Simulation summary

Task: estimate the LDA result for W on the Nb site (W_Nb) (8-fold site) in Nb3NaO8 [Ibam] (1 out of 6) (remark: doubtful: it includes the strain energy of another functional's geometry).
Answer: substitution energy E_sub 2.68 eV

Task: estimate the HSE06 result for a (101) film of VMo4Si3 (about 11 Å thick (on the ordered crystal's own axes), with Nb for the outermost Mo).
Answer: calculated E_gap 0.00 eV

Q: What does r2SCAN+D3(BJ) give for AsP [P21/m]?
A: The unit cell dimension a is 4.573 Å, the lattice constant b is 3.414 Å and the unit-cell parameter c is 5.933 Å.

Task: estimate the SevenNet-0 (machine-learned potential) result for In4Sc4Lu3YO2 [Amm2].
Answer: bulk modulus B0 73 GPa

Q: What does r2SCAN+D3(BJ) give for a neutral Ga self-interstitial (Ga_i) in ordered Ga0.5Al0.5As0.25Sb0.75 [Cm] (48 atoms per supercell)?
A: The calculated energy gap between occupied and unoccupied states is 0.000 eV.

Task: estimate the LDA result for ordered RhNiAs0.5P0.5 [P4mm].
Answer: electronic density of states near the Fermi level (within about 0.4 eV) 0.225 states/eV per atom

Task: estimate the HISS result for the HgCaO2(11-20) surface [P63/mmc] (7.1 Å thick layer).
Answer: calculated direct gap Eg,dir 4.525 eV

Task: estimate the r²SCAN result for Si on the Al site (Si_Al) (site 2 of 2) in ordered In0.5Al0.5Sb [R3m] (1 out of 8).
Answer: unit cell dimension a 4.510 Å, unit-cell parameter c 44.02 Å, average of the 4 shortest interatomic distances from the doping site 2.697 Å and relative variation of the volume per atom 0.210 %